Simulation summary

Compound	Space group	Case	Method	Remark	Result
Ta-Zn-Al compound TaZnAl₂	I4̄m2	-	PBEsol+SOC	-	density of states within about 0.2 eV of the Fermi level 0.340 states/eV per atom
Sr-Cd-Ag compound SrCdAg₅	I4̄m2	-	LDA	doubtful	density of states within about 0.2 eV of the Fermi level 0.405 states/eV per atom
hafnium diantimonide (HfSb₂)	I4/mcm	-	LDA+SOC	-	density of states within about 0.2 eV of the Fermi level 0.260 states/eV per atom
hafnium niobium carbide HfNbC	Pmn2₁	-	HSE06	-	density of states within about 0.2 eV of the Fermi level 0.297 states/eV per atom
Mg-Sr-Cu compound MgSrCu₂	P6₃/mmc	lattice fixed to that of MgLaCu₂	optB88-vdW	-	density of states within about 0.2 eV of the Fermi level 0.448 states/eV per atom
Zn-Hf-Pt-Pd compound ZnHfPtPd	F4̄3m	-	LDA	-	density of states within about 0.2 eV of the Fermi level 0.512 states/eV per atom; mean Fermi velocity 5.745 10⁵ m/s
Sc3Sb2Se	Immm	-3.6% uniaxial strain along [100], other dimensions held	MGGAC	-	density of states within about 0.2 eV of the Fermi level 0.332 states/eV per atom
iridium nickel indium boride IrNi₂InB	P4/mmm	-	HSEsol	-	density of states within about 0.2 eV of the Fermi level 0.353 states/eV per atom